Task: estimate the hybrid DFT (HSE06) result for Au2MgCa (P4/mmm).
Answer: mean density of states in a window of roughly ±0.2 eV centred on E_F 0.358 states/eV per atom, average band velocity magnitude at E_F 8.757 10⁵ m/s, Hill shear modulus 25.20 GPa, polycrystalline Young's modulus (Hill) 66.70 GPa, single-crystal elastic constant C11 78.44 GPa and single-crystal elastic constant C12 54.95 GPa

Task: estimate the HSE06+D3 result for H6S2IBr (R3m).
Answer: theoretical density 2.629 g/cc, mean distance to the closest neighbouring atom 1.578 Å, a 5.595 Å, average distance between Br and its 3 nearest neighbours 2.278 Å and average distance between I and its 3 nearest neighbours 2.433 Å

Task: estimate the DFT (PBEsol) result for ZnMg5O6 (P4/mmm) (+3% biaxial strain in the (001) plane).
Answer: atomic volume 9.8 Å3/atom

Q: What does DFT (r2SCAN) give for Sn3CdZnO8 (Cm) (+1.5% uniaxial strain along [010])?
A: The lowest optical-branch frequency at the BZ center (negative for an imaginary mode) is 97.82 1/cm, the one-third of the trace of the high-frequency dielectric tensor is 3.979 and the mean long-wavelength refractive index is 1.995.